Mg3Sc2Ge3O12 [#230] was studied in r²SCAN, where its net moment equals 0.00 μB per atom.
Within HSE06, KBeAs [C2/m] is found to have a net moment of 0.00 μB per atom.
Nb12SnGe2Te [#202] was studied in the learned potential PET-MAD, at its own relaxed structure and not DFT's, where its volume in a learned potential, at its own relaxed structure equals 17.85 Å³ per atom, its formation energy in a learned potential, at its own relaxed structures equals -0.295 eV per atom and its energy above rivals in a learned potential, at its own relaxed structures equals 23 meV per atom.
Within r2SCAN+rVV10, MgIn2Se4 [#11] is found to have a lowest optical vibration at Γ of 30 cm⁻¹ and a highest vibration at Γ, with the longitudinal shift of 321 cm⁻¹.
LaTaO4 [Pbcm] was studied in r2SCAN+rVV10, where its energy of formation equals -3.55 eV per atom.
Within r2SCAN, of the electrons alone, at long wavelengths, Ge3SeS2 [Cmc21] is found to have a refractive index of 3.017 and a birefringence of 0.299.
Within r2SCAN, from the optical spectrum, MoPtAl [#216] is found to have a plasma energy of the free electrons of 2.14 eV.
LiSr2Pt2 [#71] was studied in r²SCAN, where its net moment equals 0.00 μB per atom.
Within r²SCAN, YTh3C3O [#221] is found to have a volume of 18.0 Å³ per atom.
Within r²SCAN, BeAl2S4 [I-4] is found to have a net moment of 0.00 μB per atom.
Mg4Ag3Bi [P4/mmm] was studied in PBEsol, where its resistivity at 300 K of a square wire 8 nm wide equals 17.8 μΩ cm.
AgHgSI [P212121] was studied in r2SCAN+rVV10, where its hole mass in the heaviest direction equals 7.26 mₑ, its holes' distance to the next band at their edge equals 0.09 eV, its electrons' least distance to the next band, among the states near their edge equals 1.02 eV and its holes' least distance to the next band, among the states near their edge equals 0.00 eV.
Sm3NbO7 [Amm2] was studied in r²SCAN, where its largest coupling of a longitudinal thickness vibration equals 10.9 %, its largest longitudinal piezoelectric strain coefficient equals 18.1 pC/N, its largest longitudinal piezoelectric stress coefficient equals 1.98 C/m², its largest transverse coefficient e31,f of a clamped film equals 1.68 C/m², its largest longitudinal piezoelectric voltage coefficient equals 67.6 mV m/N and its largest harvesting figure e31,f²/ε equals 11.0 GPa.
Within r²SCAN, TlAlO2 [I-42d] is found to have a mean electron mass of 0.60 electron masses.
Heusler Au2ZrIn [Fm-3m] was studied in r2SCAN, from the optical spectrum, where its plasma energy of the free electrons equals 5.30 eV.
Within r²SCAN, CuIn5Se8 [#81] is found to have a density of 5.36 g/cm³, an energy above competing phases of 9 meV/atom and a cohesive energy of 3.23 eV/atom.